Crystal & Symmetry & System & Theory & Remark & Result \\
\hline
TiNiSi-type TiPtGe & - & (001) facet, 15.0 Å film & HSE06 & doubtful: it includes the strain energy of another functional's geometry & surface energy σ 2.21 J/m^2 \\
Pb3S2Br2 & C2/m, no. 12 & (001) facet, 7.6 Å film & sX-LDA & doubtful: it includes the strain energy of another functional's geometry & surface energy σ 0.09 J/m^2 \\
BaAu2SnSb & I-4m2, no. 119 & - & optB88-vdW & - & density of states within about 0.4 eV of the Fermi energy 0.397 states/eV per atom \\
211 MAX phase V2AlC & - & - & HSE06 & - & density of states within about 0.4 eV of the Fermi energy 0.392 states/eV per atom \\
In2BiTe & Cmcm, no. 63 & (001) facet, 15.3 Å film & PET-OMat-S (machine-learned potential) & - & surface energy σ 0.16 J/m^2 \\
MnCu2Zn6 & C2/m & - & PBEsol & not the ground state & smallest interatomic separation 2.510 Å \\
TaMnPd6 & P4/mmm, no. 123 & - & r²SCAN & - & density of states within about 0.4 eV of the Fermi energy 0.396 states/eV per atom; spin polarization around the Fermi energy 11.48 %; maximum site-projected spin moment 4.367 μ_B \\
Mn2FePtNi2 & P4mm & (110) surface, 7.7 Å film & r²SCAN & - & mean NN distance 2.472 Å; film thickness t from the outermost nuclear positions 6.364 Å; smallest interatomic separation 2.370 Å \\
In2AlN3 & P-3m1, no. 164 & - & LDA & - & calculated Eg^dir 1.176 eV \\
Fe3Co2NiGe3 & Amm2, no. 38 & - & AM05 & - & net spin moment 0.91 μB per atom \\
Cs2PbTe2 & C2/c, no. 15 & P_{Te} center, 1 in 12 & HISS & - & calculated largest gap near EF 1.334 eV; calculated HOMO-LUMO energy gap ΔEHL 0.779 eV; net spin magnetic moment per cell 1 μ_B; maximum site-projected spin moment 0.241 μ_B \\
luzonite Cu3AsS4 & - & Fe_{Cu} center (site 1 of 2), 1 in 12 & r²SCAN+rVV10 & - & substitution energy 0.06 eV \\